Computed values

Compound	System	Method	Remark	log10(kf/s⁻¹) at 200 °C	log10(kf/s⁻¹) at 300 °C	log10(kf/s⁻¹) at 400 °C
*Si₂H₆ → *SiH₃SiH₂ + *H on Ru(0001) predosed with oxygen to 5.9 atoms nm⁻²	1.02 nm² cell	harmonic transition-state theory on r2SCAN+rVV10//rev-vdW-DF2	the same calculation in rev-vdW-DF2 missed its lab check on clean surfaces' barriers; an adsorbate has partly split; it may split as it lands	12.7	12.8	12.9